DFT results

| crystal | space group | case | functional | remark | result |
|---|---|---|---|---|---|
| quartz (silica) | P3$_{2}$21 | aluminum–carbon complex ($\mathrm{Al_{Si}}$–$\mathrm{C_{O}}$) | HSE06 | - | E$_{b}$ (positive means attraction) for $\mathrm{Al_{Si}}$ (q = -1) + $\mathrm{C_{O}}$ (q = -1) ⇌ ($\mathrm{Al_{Si}}$-$\mathrm{C_{O}}$) (q = -2) -1.38 eV |
| α-aluminum oxide | R-3c | chlorine–lanthanum complex ($\mathrm{Cl_{O}}$–$\mathrm{La_{Al}}$) | HSE06 | Cl_O–La_Al(-1) is lower with its parts further apart; the host may rearrange around Cl_O–La_Al(-1); the host may rearrange around Cl_O(-1) | E$_{b}$ (positive means attraction) for $\mathrm{Cl_{O}}$ (q = -1) + $\mathrm{La_{Al}}$ (q = 0) ⇌ ($\mathrm{Cl_{O}}$-$\mathrm{La_{Al}}$) (q = -1) 0.50 eV |
| diamond cubic silicon | Fd-3m | carbon–carbon complex ($\mathrm{C_{i}}$–$\mathrm{C_{i}}$) | HSE06 | - | E$_{b}$ (positive means attraction) for $\mathrm{C_{i}}$ (q = 0) + $\mathrm{C_{i}}$ (q = 0) ⇌ ($\mathrm{C_{i}}$-$\mathrm{C_{i}}$) (q = 0) 3.27 eV |
| monoclinic gallium(III) oxide | - | zirconium–vacancy complex ($\mathrm{Zr_{Ga}}$–$\mathrm{v_{O}}$) | HSE06 | - | E$_{b}$ (positive means attraction) for Fermi energy at the conduction band edge -0.40 eV; E$_{b}$ (positive means attraction) for neutral pair from neutral constituents -0.40 eV |